{"compound": "thermal ALD of Rh on Rh(211) from Rh(CH2CHCH2)3, then NH3", "system": "doses: 10 Pa for 2 s then 100 Pa for 10 s, with 5 s purges", "method": "a mean-field microkinetic model on optB88-vdW//rev-vdW-DF2 (worse than guessing on published processes)", "remark": "this model missed its lab check; every site acts as a step edge in the model; the precursor already loosens a ligand as it lands; the model has no sink for the precursor's carbon, so any that stays limits growth; no growth of Rh, with solid C favoured; that may be false, as this functional puts deposition too far uphill", "net Rh gain per ALD cycle at a substrate temperature of 100 °C [atoms/nm²]": 0.0057, "net Rh gain per ALD cycle at a substrate temperature of 200 °C [atoms/nm²]": 0.023}
{"compound": "Os", "space_group": "P63/mmc", "system": "free-standing 0.22 nm thick (0001) film, 1 atomic layer, 300 K, current along [11-20]", "method": "RPBE on rescaled r2SCAN geometries", "remark": "not checked against measurements; the relaxation wasn't fully converged; functionals differ widely on its moments", "width-normalized ballistic conductance at ΔEF = -0.2 eV [G₀/nm]": 10.6, "width-normalized ballistic conductance at ΔEF = -0.1 eV [G₀/nm]": 10.7, "width-normalized ballistic conductance at ΔEF = +0.1 eV [G₀/nm]": 10.3, "width-normalized ballistic conductance at ΔEF = +0.2 eV [G₀/nm]": 10.1}
{"compound": "diffusion of the Rh self-interstitial along the coincidence interface of RhAl(110) with O-terminated α-quartz SiO2(0001)", "system": "commensurate 10:6 interface supercell, rotated 0°, SiO₂ strained 0.9%/-1.1%", "method": "RPBE", "remark": "the same calculation in r2SCAN missed its lab check; an idealized interface; metastable, as the host can rebuild around the defect; not relaxed in its magnetic state", "E_segr vs the same defect in bulk RhAl (<0 = bound) [eV]": -5.50}
{"compound": "gaseous (tert-butylimido)tris(dimethylamido)tantalum (Ta(NtBu)(NMe2)3)", "system": "C atom (bonded to 3 H and N; one of 6 alike), isolated molecule", "method": "r2SCAN+rVV10", "d_min(C–H) [angstrom]": 1.09, "d_max(C–H) [angstrom]": 1.10, "length of the C–N bond [angstrom]": 1.45}
{"compound": "pristine TiN(100)", "system": "O atom (bonded to C, and to Ti of the surface; accepting an H bond from O) of intact adsorbed hexafluoroacetylacetone (enol), θ = 0.86 nm⁻²", "method": "r2SCAN on r2SCAN+rVV10 geometries", "remark": "at best metastable, as a reacted form is lower", "ground-state partial charge on O from Bader analysis [e]": -1.22, "atoms-in-molecules (AIM) charge on O with the core vacancy present and its charge counted [e]": -0.74, "core-hole-induced increase in the adsorbate's Bader electron count (overestimates CT)": 0.49}
{"compound": "gaseous Ag(NH3)", "system": "name: amminesilver", "method": "r2SCAN-D4//ωB97X-D3(BJ)", "remark": "not checked against measurements", "IE_v [eV]": 6.21, "adiabatic ionization potential [eV]": 6.03, "E(neutral) − E(anion) with both at the neutral equilibrium geometry [eV]": 0.53, "AEA (anion consists of loosely bound fragments) [eV]": 1.14, "vertical detachment energy (VDE) of the anion as a loosely bound fragment complex [eV]": 1.42}
{"compound": "the gas-phase ion-pair formation e⁻ + Si(vinyl)F3 → Si(vinyl)F2⁺ + F⁻ + e⁻", "method": "r2SCAN-D4//ωB97X-D3(BJ)", "remark": "not checked against measurements", "thermodynamic threshold energy at 0 K [eV]": 11.11}
{"compound": "wurtzite GaN", "space_group": "P63mc", "system": "P on Ga's site", "method": "r2SCAN with HSE06 band edges + a hydrogenic model with r2SCAN's band mass", "remark": "the host's gap may be too narrow", "(2+/+) level relative to the valence band maximum [eV]": 3.10, "(2+/+) level's depth below the conduction band minimum [eV]": 0.11, "(+/0) level relative to the valence band maximum [eV]": 3.19, "(+/0) level's depth below the conduction band minimum [eV]": 0.03}
{"compound": "beta-Ga₂O₃", "space_group": "#12", "system": "Nᵢ, charge -1, on the O site with 3 Ga at 1.84 to 1.94 Å, atom: O with 1 N at 1.44 Å and 2 Ga at 1.98 Å, part of the defect", "method": "r2SCAN ΔSCF", "remark": "such values missed their lab check", "O 1s core-level binding energy shift relative to the average over O sites in the perfect crystal [eV]": -0.33, "O 1s BE shift due to initial-state effects, relative to the pristine bulk value averaged over O sites [eV]": -0.59, "ΔEB(O 1s) due to final-state effects (vs. site-averaged O in the pristine host) [eV]": 0.26}
{"compound": "isolated neutral S–W diatomic system", "system": "lowest potential curve found, separated-atom asymptote set to zero", "method": "scalar-relativistic LDA", "remark": "not checked against measurements", "pair interaction energy at an interatomic distance of 0.6 Å [eV]": 885.6, "pair interaction energy at an interatomic distance of 0.7 Å [eV]": 520.9, "pair interaction energy at an interatomic distance of 0.8 Å [eV]": 317.7}
{"compound": "beta-Si₃N₄", "space_group": "#176", "system": "Mg(Si)-V(N) associate, on N bonded to 3 Si at 1.73 Å on average, magnetization 1 μB per cell at charge 0 and 0 μB per cell at charge -1", "method": "HSE06 hybrid DFT", "remark": "one charge is never the lowest (negative U); such energies were too low in their lab check", "vertical PL energy, conduction band electron captured by the defect at q = 0 [eV]": 3.21, "vertical optical transition energy for hole ionization at q = 0 [eV]": 2.55}
{"compound": "amorphous InGaZnO₄ (a-InGaZnO₄)", "system": "O atom (bonded to 2 In and 1 Zn; 2.48 Å from the defect) at an O vacancy holding two H (charge +2; as one H on metal and a hydroxyl; the missing O was bonded to 2 In and 1 Ga; nearest metals Ga at 1.8 Å, In at 2.1 Å, In at 3.0 Å, Ga at 3.7 Å and Ga at 3.7 Å)", "method": "r2SCAN meta-GGA", "remark": "not checked against measurements; a learned potential made the glass; without the cell's charged background, about 0.2 eV higher per unit of positive charge; with the core hole its sign may differ", "initial-state O 1s core-level binding energy shift relative to the O average in the defect-free film [eV]": -0.12, "O 1s BE shift (initial state only, same atom, defective minus pristine) [eV]": 0.50}